1. KTP-type AsFO4RbSc: DFT-r2SCAN valence-band separation Ev1 − Ev2 0.00 eV
2. La6MgS14Sn2 (P3): DFT-r2SCAN valence-band separation Ev1 − Ev2 0.05 eV
3. AsCu3S3 (C2/c): DFT-r2SCAN valence-band separation Ev1 − Ev2 0.00 eV
4. Ba2IO4P (P2_1/c): DFT-r2SCAN valence-band separation Ev1 − Ev2 0.00 eV
5. C12H14N2O5 (P-1): r2SCAN+rVV10 valence-band separation Ev1 − Ev2 0.05 eV
6. I3NaRb2 (Immm): r2SCAN+rVV10 valence-band separation Ev1 − Ev2 0.00 eV
7. CaS (calcium sulfide) (P6_3/mmc): DFT-r2SCAN valence-band separation Ev1 − Ev2 0.00 eV
8. Ag2Al2S3Se (C2): DFT-r2SCAN valence-band separation Ev1 − Ev2 0.20 eV
9. As2Mg (I4_122): DFT-r2SCAN valence-band separation Ev1 − Ev2 0.60 eV
10. BaBr6Ce (Cc): r2SCAN+rVV10 valence-band separation Ev1 − Ev2 0.00 eV
11. Ga3O14SbSi2Sr3 (P321): DFT-r2SCAN valence-band separation Ev1 − Ev2 0.00 eV
12. TiC5H5Cl3 (P2_1/m): r2SCAN+rVV10 valence-band separation Ev1 − Ev2 0.00 eV
13. CaF6Sr2 (Immm): DFT-r2SCAN valence-band separation Ev1 − Ev2 0.00 eV
14. Rb3TlF6 (I4/mmm): DFT-r2SCAN valence-band separation Ev1 − Ev2 0.51 eV
15. brizziite (sodium antimonate): DFT-r2SCAN valence-band separation Ev1 − Ev2 0.00 eV
16. monoclinic stannous fluoride: DFT-r2SCAN valence-band separation Ev1 − Ev2 0.33 eV